Computed values

gaseous IrCl(PF3)2 was studied in PBE0-D3(BJ), where its molecular dipole moment equals 1.63 D, its highest occupied molecular orbital (HOMO) energy equals -7.64 eV, its computed H-L gap equals 4.42 eV, its zero-point correction equals 62.5 kJ/mol, its standard absolute molar entropy, 298 K equals 461 J/(mol K) and its calculated harmonic wavenumber of the strongest IR absorption band equals 967 cm^-1.
Within rev-vdW-DF2, cyclo-C(CH2)CHCHCHCHCH adsorbed on Mo(110) (remark: this method missed its lab check) is found to have a ΔE_form (ref. CH4(g) and H2(g)) of 4.23 eV.
Within r²SCAN with HSE06 band edges, a Ni interstitial in A-type La2O3 (remark: a lower state may be missing; the carriers may be the host's own; a charge may not be stable; a further charge may be stable) is found to have a most positive stable charge state of 4 e.
Within B2GP-PLYP-D3(BJ)//ωB97X-D3(BJ), the gas-phase dissociative ionization e⁻ + Mo(PhEt) → Mo + PhEt⁺ + 2 e⁻ (PhEt: ethylbenzene) (remark: not checked against measurements) is found to have a thermodynamic threshold energy at 0 K of 10.30 eV.
gaseous Co(O2CH)2 (name: bis(formato)cobalt) was studied in B2GP-PLYP-D3(BJ)//ωB97X-D3(BJ) (remark: not checked against measurements; spin-contaminated), where its IE_ad equals 9.67 eV, its adiabatic electron affinity (AEA) for forming the rearranged anion equals 1.40 eV and its vertical detachment energy of the isomerized anion equals 2.58 eV.
An O atom (bonded to 2 Ga and 2 Zn; 2.30 Å from the defect) at an O vacancy holding one H (charge +1; as H on metal; the missing O was bonded to 1 Ga and 2 Zn; nearest metals Ga at 1.5 Å, Zn at 2.0 Å, Zn at 2.6 Å, Ga at 2.9 Å and Ga at 2.9 Å) in amorphous InGaZnO4 (cooled at 3 K/ps) was studied in HSE06 on r²SCAN geometries (remark: such values missed their lab check; a learned potential made the glass; includes a lasting rearrangement of the glass), where its ¹⁷O QCC (C_Q) equals 3.48 MHz.
Within LAK on r²SCAN geometries, an O atom (bonded to 2 In and 1 Ga; 3.91 Å from the defect) at interstitial H (charge -1; as a hydroxyl; nearest metals Ga at 2.3 Å, In at 2.5 Å, In at 2.8 Å, In at 3.1 Å and In at 3.4 Å) in amorphous indium gallium oxide with an atomic In:Ga ratio of 1:1 (remark: such values missed their lab check; a learned potential made the glass; metals trap two of the electrons, and in HSE06 such forms are almost never as stable as charge +1; includes a lasting rearrangement of the glass) is found to have a ¹⁷O QCC (C_Q) of 2.82 MHz.
Within r²SCAN+rVV10, a substrate-free ZrO2 film with a thickness of 4 cation layers, cut parallel to the (001) plane of the polar Pca21 crystal (2 H2O added per 27 Å² cell on each of the two surfaces, polar c axis, (+) and (−) faces those of the as-cut slab) (remark: not checked against measurements; the film left that phase as it relaxed, and what it became depends on the search) is found to have a percent change in the distance between cation planes 1 and 2 with respect to the bulk (counting from the positively polarized surface) of 8.3 %, a percent change in the distance between cation planes 2 and 3 with respect to the bulk (counting from the positively polarized surface) of -6.1 % and a percent change in the distance between cation planes 3 and 4 with respect to the bulk (counting from the positively polarized surface) of 8.2 %.
The reaction N-SiHCl2* + NH3 → N-SiHCl(NH2)* + HCl (co-reactant's ligand exchange; following N-H* + SiHCl3 → N-SiHCl2* + HCl; the grafted Si is bonded to one NH of the surface) on β-Si3N4(0001) with 6.0 NH2 and 6.0 NH per nm² (1.50 nm² cell) was studied in RPBE//r²SCAN+rVV10 (remark: r2SCAN+rVV10 missed its lab check on barriers), where its activation energy from the adsorbed state equals 0.14 eV, its relative energy of the transition state (zero = separated reactants) equals 0.40 eV and its ΔE‡_overall, largest rise from any state to a subsequent one, desorption step included equals 0.58 eV.
Within ωB97M-V/SMD//B3LYP-D4 with 12 explicit outer waters plus a DLPNO-CCSD(T) correction found without them, the ligand exchange [VO2(H2O)4]⁺ + C2H4O2 → [VO2(C2H4O2)(H2O)3]⁺ + H2O in water (ligand, in any protonation state: acetate) (remark: not checked against measurements, and ωB97M-V/SMD's mean absolute error on binding constants is 1.8 log units) is found to have a log K value for the reaction at 25 °C of -1.8.
Cl atom adsorption on the (111) surface of Ag [Fm-3m] (unreconstructed (557) slab with close-packed, square-faceted steps and 14.1 Å terraces, 1 Cl per 8.6 Å of step length, occupying a 3-fold fcc hollow at the step with 1 step-edge and 2 terrace Ag neighbors) was studied in DFT (PBEsol) (remark: not checked against measurements), where its energy relative to the most stable terrace site equals -0.03 eV.
*H2O + *I → *HI + *OH on the mixed Al/Co-terminated CoAl(110) surface was studied in r²SCAN+rVV10//rev-vdW-DF2 (remark: not checked against measurements; the slab's lower magnetic state isn't used), where its ΔrE for separately adsorbed species equals 1.02 eV.
Within r2SCAN meta-GGA, the I1 stacking fault on (0001) in InN [P6_3mc] (ε⊥ = −3% (tension positive), energies as enthalpies at the resulting constant normal stress) (remark: not checked against measurements) is found to have a fault energy per unit area of 58.9 mJ/m².
gaseous Cp⁺ (triplet, cation of: cyclopentadienyl radical) was studied in B2GP-PLYP-D3(BJ)//ωB97X-D3(BJ) (remark: the singlet is spin-contaminated, so the true gap is probably about twice this), where its S–T gap E_singlet − E_triplet (without ZPVE) equals 0.35 eV.
Within PBEsol ΔSCF on r²SCAN+rVV10 geometries, a C atom (bonded to H, 2 C and Mg; one of 7 alike) of intact adsorbed MgCp2 on (101)-oriented α-cristobalite SiO2 with a single-silanol surface concentration of 4.9 × 10¹⁴ cm⁻² (adsorbed at an areal density of 0.61/nm²) (remark: its lab check passed, but had no case like this; partly dissociated, with a bond stretched by over 18%) is found to have an EB(C 1s) (adsorbate-free surface E_vac = 0, calibrated to one experimental line) of 289.55 eV.
an atomic nitrogen overlayer on the Si/Ti-terminated (131) surface of C54-phase TiSi2 (a < b < c setting) (periodic surface cell of 1.11 square nanometres) was studied in rev-vdW-DF2 (remark: lies above a mixture of thinner and denser layers in rev-vdW-DF2), where its Φ at 5.4 adsorbates per nm² equals 5.00 eV and its Bader net charge per adsorbed species (mean) at 5.4/nm² equals -1.91 e.